According to vdW-DF-C09, NaS₂ in P6₃/mmc has a density of states within about 0.2 eV of the Fermi energy of 0.779 states/eV per atom.
According to r2SCAN meta-GGA, PdPtSi₂ in Pmn2₁ (+3% (001) biaxial strain) has a density of states within about 0.2 eV of the Fermi energy of 0.225 states/eV per atom, an E(ε) − E(0) of 19.51 meV/atom and an average in-plane stress (σxx + σyy)/2 (tensile > 0) of 6.872 GPa.
At the DFT (PBEsol) level, NbVN₂ in Pmm2 shows a density of states within about 0.2 eV of the Fermi energy of 0.140 states/eV per atom.
According to r2SCAN+rVV10, SrCd2Ge2 in I4/mmm has a density of states within about 0.2 eV of the Fermi energy of 0.373 states/eV per atom.
At the r2SCAN meta-GGA level, MnNi in P6̄m2 (remark: not the ground state; doubtful) shows a density of states within about 0.2 eV of the Fermi energy of 1.409 states/eV per atom and a mean Fermi velocity ⟨vF⟩ of 2.825 10⁵ m/s.
According to DFT (PBE), RuCoSi₂ in P2₁ has a density of states within about 0.2 eV of the Fermi energy of 0.553 states/eV per atom, a spin polarization near the Fermi level of -12.43 % and a largest local magnetic moment (spin contribution) of 0.572 μ_B.
Measurements on Fe4N (γ' antiperovskite, Pm-3m) find an ordered moment of 2.98 μB (for Fe, corner site Fe I). At the DFT-LDA level, Fe₄N in P4̄3m shows a density of states within about 0.2 eV of the Fermi energy of 1.443 states/eV per atom, a spin polarization near the Fermi level of -39.80 % and a largest local magnetic moment (spin contribution) of 1.646 μ_B.
At the rSCAN level, TaVCN in Pmm2 (+0.75% uniaxial strain parallel to [100]) shows a density of states within about 0.2 eV of the Fermi energy of 0.644 states/eV per atom.
In the lab, CoFe (Pm-3m) shows an ordered moment of 2.8 μB (for Fe, ordered alloy, approximate, neutron diffraction and magnetization). At the DFT (PBE) level, CoFe in R-3m shows a density of states within about 0.2 eV of the Fermi energy of 1.220 states/eV per atom, a mean Fermi velocity ⟨vF⟩ of 2.771 10⁵ m/s, a spin polarization near the Fermi level of -34.53 % and a largest local magnetic moment (spin contribution) of 2.388 μ_B.
According to LAK, Ni3Fe5 in Cmm2 (at 12 GPa) has a density of states within about 0.2 eV of the Fermi energy of 0.608 states/eV per atom, a spin polarization near the Fermi level of -62.21 % and a largest local magnetic moment (spin contribution) of 2.851 μ_B.
According to DFT (PBEsol), CaSc₂NbO₆ in R32 (at a pressure of 9 GPa) has a density of states within about 0.2 eV of the Fermi energy of 0.448 states/eV per atom.
According to r2SCAN meta-GGA, Hf₆CO in P312 has a density of states within about 0.2 eV of the Fermi energy of 0.315 states/eV per atom.
According to PBE+D3(BJ), CuCd₄As₃ in P6̄m2 (at a pressure of 6 GPa) has a density of states within about 0.2 eV of the Fermi energy of 0.335 states/eV per atom.
According to r2SCAN+SOC, TiTaC₂ in Pmmn has a density of states within about 0.2 eV of the Fermi energy of 0.284 states/eV per atom.
At the DFT (PBEsol) level, Ti₂SiCN₂ in P3m1 shows a density of states within about 0.2 eV of the Fermi energy of 0.200 states/eV per atom.
According to PBE+D4, MgZn in P6̄m2 has a density of states within about 0.2 eV of the Fermi energy of 0.314 states/eV per atom and a mean Fermi velocity ⟨vF⟩ of 10.76 10⁵ m/s.
At the PW91 level, InTe₂ in P3̄m1 shows a density of states within about 0.2 eV of the Fermi energy of 0.603 states/eV per atom.
According to PW91, CaZn₂Ga₂ in P4/nmm (same cell size and shape as BaZn₂Ga₂) has a density of states within about 0.2 eV of the Fermi energy of 0.395 states/eV per atom.
According to DFT (PBEsol), PtTl₄ in Im3̄m (at a pressure of 4 GPa) has a density of states within about 0.2 eV of the Fermi energy of 0.545 states/eV per atom.
At the WC level, TiBiAl₂O₆ in R3 (same cell size and shape as TiBiFe₂O₆) shows a density of states within about 0.2 eV of the Fermi energy of 0.541 states/eV per atom, a spin polarization near the Fermi level of 99.93 % and a largest local magnetic moment (spin contribution) of 0.652 μ_B.
At the rSCAN level, NaIn₃ in Pm3̄m (remark: doubtful: the k-mesh, or the interpolation on it, may be too coarse) shows a density of states within about 0.2 eV of the Fermi energy of 0.485 states/eV per atom.
At the DFT (PBE) level, Sr₂TiMnO₆ in P4/mmm (shear strain of +4.5% between the [110] and [001] directions) (remark: not the ground state; doubtful) shows a density of states within about 0.2 eV of the Fermi energy of 0.074 states/eV per atom and a spin polarization near the Fermi level of 94.03 %.
According to rev-vdW-DF2, MnMoAs2Cl2 in Cm has a density of states within about 0.2 eV of the Fermi energy of 0.482 states/eV per atom, a spin polarization near the Fermi level of -4.25 % and a largest local magnetic moment (spin contribution) of 2.635 μ_B.
According to DFT (PBEsol), Ga2PSb in R3m (at 2 GPa) (remark: doubtful) has a density of states within about 0.2 eV of the Fermi energy of 0.037 states/eV per atom.
According to PBEsol+SOC, rock salt HfN (at a pressure of 8 GPa) has a density of states within about 0.2 eV of the Fermi energy of 0.288 states/eV per atom and a mean Fermi velocity ⟨vF⟩ of 11.12 10⁵ m/s.
According to WC, δ′-NbN in P6₃/mmc has a density of states within about 0.2 eV of the Fermi energy of 0.206 states/eV per atom and a mean Fermi velocity ⟨vF⟩ of 4.527 10⁵ m/s.
At the DFT-LDA level, SnSi₂Ge₃ in P3m1 shows a density of states within about 0.2 eV of the Fermi energy of 0.061 states/eV per atom.
According to DFT-LDA, FeCoPtNi in Pmmm has a density of states within about 0.2 eV of the Fermi energy of 0.800 states/eV per atom, a mean Fermi velocity ⟨vF⟩ of 3.503 10⁵ m/s, a spin polarization near the Fermi level of -39.16 % and a largest local magnetic moment (spin contribution) of 2.821 μ_B.
At the DFT (PBEsol) level, Ag₂NiSn in Fm3̄m shows a density of states within about 0.2 eV of the Fermi energy of 0.496 states/eV per atom and a mean Fermi velocity ⟨vF⟩ of 6.535 10⁵ m/s.
At the DFT (PBE) level, Mo₅Ni in Cmmm (at a pressure of 7.5 GPa) shows a density of states within about 0.2 eV of the Fermi energy of 1.023 states/eV per atom.
According to DFT-LDA, TiAl in R-3m has a density of states within about 0.2 eV of the Fermi energy of 1.048 states/eV per atom and a mean Fermi velocity ⟨vF⟩ of 3.068 10⁵ m/s.
According to optB88-vdW, FeCu4 in R-3m has a density of states within about 0.2 eV of the Fermi energy of 0.507 states/eV per atom, a spin polarization near the Fermi level of -36.98 % and a largest local magnetic moment (spin contribution) of 2.518 μ_B.